First-principles data

Task: estimate the RPBE//rev-vdW-DF2 result for SiH$_3$Cl(ads) → SiH$_3$(ads) + Cl(ads) on C54 TiSi$_2$(111) (Si termination, C$_6$H$_6$ precoverage 1.7 nm⁻²) (periodic surface cell of 1.82 square nanometres) (remark: only an estimate, as no saddle converged; the clean surface's value is doubtful; the clean surface's cell may differ in width).
Answer: change in transition-state energy from the clean surface, with both energies relative to the gas -0.18 eV

Task: estimate the ωB97X-D3(BJ) result for the gas-phase ligand-exchange reaction In(CH$_3$)$_3$ + SiCl(CH$_3$)$_3$ → In(CH$_3$)$_2$Cl + Si(CH$_3$)$_4$.
Answer: d(In–Cl) of the new bond in the first product 2.36 Å, Mayer bond index for the In-Cl bond formed in the first product 0.92, first product's Hirshfeld charge on indium 0.62 e, distance between the newly bonded Si and C atoms in the second product 1.88 Å, Mayer's bond order for the new silicon-carbon bond in the second-listed product 1.12 and Hirshfeld charge of the silicon atom in the second product 0.39 e

Task: estimate the HSE06 ΔSCF on r2SCAN geometries result for an O atom (neighbours Zn at 2.07 Å (which has 3 O), Zn at 2.07 Å (4 O), Zn at 2.11 Å (5 O), Zn at 2.13 Å (5 O), Zn at 2.32 Å (5 O); 2.67 Å from the defect) at an O vacancy (charge 0; the missing O was bonded to 4 Zn; nearest metals Zn at 1.4 Å, Zn at 1.6 Å, Zn at 1.7 Å, Zn at 2.3 Å and Zn at 3.1 Å) in amorphous In-Zn oxide (In:Zn = 1:2) (remark: not checked against measurements; a learned potential made the glass).
Answer: O 1s chemical shift in binding energy, referenced to the average of all O sites in the defect-free film -0.23 eV

Task: estimate the r2SCAN+rVV10 result for the removal of one surface atom as Au(g) on Au(100) surface carrying 17.8 adsorbed sulfur atoms per nm², with no termination before adsorption (in-plane supercell area: 1.34 nm2) (remark: not checked against measurements; a rebuilt layer, which a real surface needn't reach; an upper bound).
Answer: E$_{removal}$ (easiest site found, any ligands from the surface) 4.04 eV

Task: estimate the HSE06 on r2SCAN geometries result for a recoiling Ga atom in GaSb (space group F-43m) (bonded to 4 Sb, 144-atom cell at 0 K, kicked along [0.34 0.92 -1], 49° from pointing at a bonded neighbour, on a line that passes 1.1 Å from the Ga atom 4.2 Å ahead, one trajectory after a recoil of 6.91 eV) (remark: not checked against measurements).
Answer: total formation energy of the relaxed residual defects 4.66 eV

Task: estimate the harmonic transition-state theory on optB88-vdW//rev-vdW-DF2 result for the reaction Sc(N(CH3)2)3* → Sc(CH3NCH2)(N(CH3)2)2* + H* on Al/Sc-terminated Al3Sc(111) precovered with 3.4 CH3CH(CH2)CH3 per nm² (periodic surface cell of 2.03 square nanometres) (remark: the same calculation in rev-vdW-DF2 missed its lab check on clean surfaces' barriers; may be too fast, as any rise to the separated fragments isn't counted).
Answer: log₁₀ of the forward rate constant k$_f$ (s⁻¹) at 200 °C -5.5, log₁₀ of the forward rate constant k$_f$ (s⁻¹) at 300 °C -2.9, log₁₀ of the forward rate constant k$_f$ (s⁻¹) at 400 °C -1.0 and log10 γ (reaction probability per gas-phase collision with the surface, no blocking by the layer, 300 °C) -11.4

Task: estimate the PBEsol on r2SCAN geometries result for aluminum on the silicon site in Ni$_3$Si (space group Pm$\bar{3}$m, #221) (chemical potentials bounded by the elemental phases or spontaneous vacancy formation, competing compounds not considered) (remark: not checked against measurements).
Answer: Al impurity formation energy in the Ni-rich limit, referenced to bulk Al -1.84 eV and Al impurity formation energy in the Si-rich limit, referenced to bulk Al 0.28 eV

Task: estimate the RPBE//rev-vdW-DF2 result for the reaction Rh(C2H4)2(acac)* → Rh(C2H4)2* + acac* on Rh(111) precovered with 6.4 CH3 per nm² (1.57 nm² cell, acac: acetylacetonate) (remark: the barrier may be too high, as the path starts above the reactants' lowest state; the saddle is mainly another motion than the bond's breaking; it binds differently on the clean surface).
Answer: change in transition-state energy from the clean surface, with both energies relative to the gas 3.44 eV

Task: estimate the PBEsol on HSE06 geometries result for the fluorine–fluorine complex (F$_\text{O}$–F$_\text{O}$) in MgO (charge +1, spin 1/2, about D2h symmetry) (remark: this charge is never the stable one).
Answer: N↑ − N↓ summed over all F atoms 0.15 electrons, N↑ − N↓ summed over all Mg atoms 0.54 electrons and N↑ − N↓ summed over all O atoms 0.32 electrons

Task: estimate the r2SCAN-D4/SMD//B3LYP-D4 result for the cleavage of the Si-N bond in Si(NH$_2$)$_2$(OH)-N(SiH$_3$)$_2$ (Si3N4 cluster model) by aqueous HF in the presence of H$_3$PO$_4$ (microsolvated by 3 additional H2O, c(preassociated etchant) = 1 mol/L, associative path) (remark: this method missed its lab check; probably overstates the barrier, as another protonated group would leave first; ωB97M-V's Si-N barriers are far below those from measured etch rates).
Answer: ΔG‡ at 25 °C (maximum rise in G from the reactants or any prior minimum) 45.3 kJ/mol and log10 of the Eyring rate constant per bond (s⁻¹) at 25 °C and 1 M preassociated etchant 4.9

Q: What does TASK give for Pt on Si's site near the interface of SiO2 on Si(001) (model 3) (3.4 Å into the Si from interface 1) (remark: one site in one model; one charge is only metastable)?
A: The thermodynamic charge-state transition energy (+1/0) from the top of the silicon valence band is -0.35 eV and the thermodynamic charge-state transition energy (-1/-2) from the top of the silicon valence band is 1.19 eV.

Task: estimate the DD-RSH-CAM + a hydrogenic model with r2SCAN's band mass result for copper in an interstitial position in zincblende ZnS (space group F$\bar{4}$3m, #216) (remark: a lower state may be missing; less sure for a partly filled d or f shell; this method missed its lab check).
Answer: E(0/+) - E$_{VBM}$ 4.06 eV and E$_{CBM}$ - E(0/+) 0.04 eV

Task: estimate the r2SCAN result for Pca2₁ Hf$_{0.5}$Zr$_{0.5}$O$_2$ with 6.25% La on cation sites and 3.12% H on anion sites (mechanically free, single SQS configuration Hf$_{15}$Zr$_{15}$La$_2$O$_{62}$H$_2$, uniform polarization flip, spacer layers turn polar and polar layers turn into spacers) (remark: the same calculation in r2SCAN+rVV10 missed its lab check; another path to the same state is lower; real films switch at far lower fields).
Answer: intrinsic coercive field from the maximum slope of the switching path, forward 12.4 MV/cm and ideal coercive field from the steepest point of the switching energy profile, backward 7.8 MV/cm

Q: What does HSE06 ΔSCF on HSE06+D3(BJ) geometries give for a Hf atom (bonded to 6 O at 2.06 to 2.36 Å; 2.1 Å from the defect's centre; 5.4 Å into the amorphous HfO2 from the interface) at an O vacancy (charge 0; 6.2 Å into the amorphous HfO2 from the interface) in a stack of amorphous HfO$_2$ film on a monolayer of WS$_2$ (remark: atoms' shifts narrowly missed their lab check; one small model of the interface; the frozen core made Hf's shifts 21% too large in test molecules)?
A: The Hf 4f core-level shift relative to the same atom in the defect-free structure is -0.71 eV.

Q: What does PBEsol on r2SCAN geometries give for vacancy-mediated migration of scandium in Ta$_2$AlC (space group P6$_3$/mmc, #194) (starting from an Sc_Al–V_Al pair, whose minimum-energy arrangement puts Sc on the Ta sublattice) (remark: the same calculation in r2SCAN missed its lab check; diffusion in real samples may be far faster)?
A: The activation energy of diffusion with equilibrium vacancies, referenced to bulk Al is 4.01 eV.

Q: What does LAK on r2SCAN geometries give for an O atom (bonded to 2 In and 1 Zn; 3.46 Å from the defect) at an O vacancy holding two H (charge +2; as one H on metal and a hydroxyl; the missing O was bonded to 3 In and 1 Zn; nearest metals Zn at 1.7 Å, In at 2.0 Å, In at 2.6 Å, In at 3.0 Å and In at 3.6 Å) in a-In-Zn-O (cation ratio In:Zn = 1:3) (remark: such values missed their lab check; a learned potential made the glass)?
A: The C_Q (e²qQ/h) of ¹⁷O is 4.28 MHz.

Q: What does r2SCAN+rVV10 give for the ligand transfer O* + TaF5 → O-TaF4* + F*, which hands F to a top Hf atom (originally bonded to 6 O) on adsorbate-free m-HfO$_2$($\bar{1}$11) (in-plane supercell area: 1.31 nm2) (remark: not checked against measurements)?
A: The binding energy of the reactant on the surface before reaction (negative if bound) is -3.58 eV and the energy of the product relative to the separated reactants is -3.45 eV.

Q: What does LC-ωPBE-D3(BJ)/SMD//B3LYP-D4 give for the aqueous cleavage of the Nb-O bond of NbO(OH)2-ONbO(OH)2 (a cluster model of Nb2O5) by HF2⁻ (3 further explicit waters, etchant at 1 mol/L, a path on which the metal first binds the new group) (remark: this method missed its lab check; rough, as its top isn't a saddle; the metal has fewer neighbors than in many solids, so may react far more easily than its film; the metal may hold too few waters; ωB97M-V's barriers on metals are below measured ones; forms with a further bridge, which can be much lower, were left out)?
A: The ΔG‡ at 25 °C (maximum rise in G from the reactants or any prior minimum) is 48.9 kJ/mol and the decadic logarithm of the Eyring–Polanyi rate per bond in s⁻¹ at 25 °C with etchant at 1 mol dm⁻³ is 4.2.

Q: What does PBEsol + harmonic transition-state theory on rescaled r2SCAN geometries and vibrations give for Cl$_\text{i}$ migration in Ni$_2$Al$_3$ (space group P$\bar{3}$m1, #164) (in the (001) plane, along the fastest direction, HCl and H$_2$ at 1 bar each, hypothetical dilute solid solution with no compound phases) (remark: not checked against measurements; the lowest interstitial has a host atom off its site, which may take a high barrier to reach; in the undisturbed crystal it would dissolve less, bind to vacancies much more strongly and perhaps move faster; one hop wasn't confirmed by a DFT saddle, so a barrier may be higher; reaching this path from the most stable site may cost more)?
A: The log₁₀ of the permeability Φ (atoms m⁻¹ s⁻¹) at 100 °C is -29.7, the log₁₀ of the permeability Φ (atoms m⁻¹ s⁻¹) at 400 °C is -8.6 and the log₁₀ of the permeability Φ (atoms m⁻¹ s⁻¹) at 800 °C is 1.2.

Q: What does LAK on r2SCAN geometries give for an O atom (bonded to 1 In and 2 Ga; 3.53 Å from the defect) at interstitial H (charge -1; as a hydroxyl; nearest metals Ga at 2.3 Å, Ga at 2.7 Å, Ga at 2.7 Å, Ga at 2.7 Å and In at 2.8 Å) in amorphous In-Ga oxide (In:Ga = 1:5) (remark: such values missed their lab check; a learned potential made the glass; metals trap two of the electrons, and in HSE06 such forms are almost never as stable as charge +1; includes a lasting rearrangement of the glass)?
A: The C_Q (e²qQ/h) of ¹⁷O is 5.31 MHz.

Task: estimate the harmonic transition-state theory on optB88-vdW//rev-vdW-DF2 result for Cl loss from SiHCl$_3$* to give SiHCl$_2$* and Cl* on the Si-terminated (112) facet of tetragonal-phase WSi$_2$ already carrying 14.5 F adatoms per nm² (periodic surface cell of 1.24 square nanometres) (remark: the same calculation in rev-vdW-DF2 missed its lab check on clean surfaces' barriers; the surface itself rearranges; the layer rearranges into a lower form than its reference; the layer has a lower arrangement that the search missed; counts from the reactant's rearranged layer; the top may be too high, as its layer is in a higher form than the reactant's; may include a further rebuilding of the surface; only an estimate, as no saddle converged).
Answer: log₁₀ of the forward rate constant k$_f$ (s⁻¹) at 200 °C -10.3, log₁₀ of the forward rate constant k$_f$ (s⁻¹) at 300 °C -6.4 and log₁₀ of the forward rate constant k$_f$ (s⁻¹) at 400 °C -3.6

Q: What does PBEsol on r2SCAN geometries give for vacancy-mediated migration of palladium in IrSi (space group Pnma, #62) (at a Si lattice site with a paired Si vacancy, cell axes ordered b < a < c) (remark: not checked against measurements)?
A: The binding energy of the solute–vacancy pair (positive values mean binding) is 0.33 eV.

Q: What does r2SCAN+rVV10 give for HBr on a (2×2)-O overlayer at fcc hollows on Pt(111), θ_O = 1/4 ML (molecular adsorbate, areal density 0.94 nm⁻²) (remark: not checked against measurements; at best metastable, as a reacted form is lower in r2SCAN+rVV10)?
A: The binding energy to the surface (negative if bound) is -0.59 eV.

Task: estimate the r2SCAN result for ordered Cd-for-Ru substitution (1 per 16 Ru sites) in Ru (space group P6$_3$/mmc, #194) (cell formula Ru$_{15}$Cd, SG P$\bar{6}$m2, charge 0, tensile axis [0001], other σ$_{ij}$ = 0) (remark: run without spin, though a magnetic state lies lower at the highest stress).
Answer: separation of the neighboring ruthenium atoms pulled apart most under tensile loading to 12.5% strain 3.053 Å, separation of the neighboring ruthenium atoms pulled apart most under tensile loading to 15% strain 3.139 Å and separation of the neighboring ruthenium atoms pulled apart most under tensile loading to 17.5% strain 3.222 Å

Q: What does DD-PBE0 give for an O vacancy holding one H in amorphous Sn-Zn oxide (Sn:Zn = 1:2) (mean over sites) (remark: a learned potential made the glass; not checked against measurements)?
A: The smallest single-jump barrier for metal-bonded H to form a hydroxyl group, charge state +1 is 1.03 eV and the lowest single-jump barrier, M–H → M′–H, charge +1 is 1.78 eV.

Task: estimate the r2SCAN result for an O vacancy near the interface of SiO2 on Si0.75Ge0.25(110) strained to Si (4.3 Å into the amorphous SiO2 from interface 1, at a site bonded to 2 Si) (remark: one site in one model; the same calculation in HSE06 missed its lab check).
Answer: effective correlation energy U_eff at charge state +1 -2.03 eV

Q: What does r2SCAN+rVV10 on r2SCAN geometries give for the recoil ejection of AlF from the surface of α-Al$_2$O$_3$(0001), clean to start with, with oxygen replaced by 2 fluorine atoms at 0.7 per nm² (kick away from the surface along its normal, on AlF as a whole, 2 Al-O and 1 Al-F anchoring bonds, Al 1.63 Å below the topmost atom, 1.37 nm² cell, 0 K) (remark: not checked against measurements)?
A: The neutral AlF removal energy at frozen geometry is 10.93 eV.

Q: What does r2SCAN give for dissolved Fe in Zr (space group P63/mmc) (remark: this method missed its lab check)?
A: The equilibrium activation energy for diffusion by the interstitial mechanism, relative to its most stable site is 0.84 eV.

Q: What does DD-r2SCAN give for a vacancy of Zr in ZrSiO4 (space group I41/amd) (net spin 2 μB at charge +2 and 1 μB at charge +1)?
A: The E(+/2+) - E$_{VBM}$ is 1.52 eV and the E$_{CBM}$ - E(+/2+) is 6.16 eV.

Q: What does r2SCAN ΔSCF on r2SCAN+rVV10 geometries give for a Br atom (bonded to Ta; Br-Ta 2.40 Å) of intact adsorbed TaBr5 on α-cristobalite SiO2(101) with 4.9 single silanols per nm² (coverage 0.61 per nm²) (remark: its lab check passed, but had no case like this)?
A: The binding energy E$_b$ of the bromine 3d5/2 level with respect to the vacuum level of the surface without adsorbates (calibrated to one measured line) is 75.24 eV.

Task: estimate the rev-vdW-DF2 result for S substituted for one Mo atom 2.3 Å beneath the Mo/Si-terminated tetragonal MoSi$_2$(110) surface (optimized geometry has S off its nominal site).
Answer: S height above the topmost atoms of the clean surface -1.21 Å, shift of S from its lattice site 1.21 Å, nearest-neighbor S–Si distance 2.25 Å, nearest-neighbor S–Mo distance 2.51 Å, Bader net atomic charge Q(S) -1.05 e and largest atomic displacement in the host lattice 0.83 Å

Task: estimate the ωB97M-V with measured sublimation enthalpies result for the reaction Cu(hfac)(cod)(g) + 1/2 CH3CH2OH(g) → Cu(s) + Hhfac(g) + cod(g) + 1/2 CH3CHO(g) (Hhfac: hexafluoroacetylacetone (enol), cod: 1,5-cyclooctadiene, hfac: hexafluoroacetylacetonate) (remark: this method missed its lab check).
Answer: ΔH_298K for the reaction 0.42 eV